{"formula": "ordered Hf₀.₅Zr₀.₅O₂", "sg": "Pc, monoclinic", "case": "Rh incorporated on the Hf sublattice (RhHf), polar orthorhombic phase, Hf and Zr in alternate (001) planes, charge 0, spin 1/2, about C1 symmetry, nucleus: Zr with 7 O at 2.08 to 2.30 Å, 3.65 Å from the atom with the most spin", "xc": "PBEsol on HSE06 geometries", "remark": "hardly checked against measurements for such a metal; the isotropic part is numerically unsure by about 3 MHz; the isotropic part lacks core polarization", "a_iso(⁹¹Zr) [MHz]": -7.64}
{"formula": "m-zirconia", "case": "Al–Al complex (AlZr–AlZr), charge -1, spin 1/2, about C1 symmetry, nucleus: Zr with 7 O at 2.09 to 2.25 Å, 3.42 Å from the atom with the most spin", "xc": "PBEsol on HSE06 geometries", "remark": "this charge is never the stable one; the isotropic part is numerically unsure by about 3 MHz; the isotropic part lacks core polarization", "a_iso(⁹¹Zr) [MHz]": 3.53}
{"formula": "magnesium oxide (MgO)", "case": "Zr incorporated on the Mg sublattice (ZrMg), charge 0, spin 1, about D4h symmetry, nucleus: Zr with 6 O at 2.21 to 2.28 Å, part of the defect and with the most spin", "xc": "r2SCAN on HSE06 geometries", "remark": "hardly checked against measurements for such a metal; much of the isotropic part may be the PAW potential's error; the isotropic part is numerically unsure by about 3 MHz; the orbital term is left out, and may be large; the isotropic part lacks core polarization; in a test radical the isotropic part was over 25% off the all-electron value", "a_iso(⁹¹Zr) [MHz]": 120}
{"formula": "zircon (ZrSiO₄)", "case": "Al incorporated on the Si sublattice (AlSi), charge 0, spin 1/2, about Cs symmetry, nucleus: Zr with 8 O at 2.07 to 2.30 Å, 2.22 Å from the atom with the most spin", "xc": "PBEsol on HSE06 geometries", "remark": "a lower, rearranged state exists; the isotropic part is numerically unsure by about 3 MHz; the isotropic part lacks core polarization", "a_iso(⁹¹Zr) [MHz]": 4.97}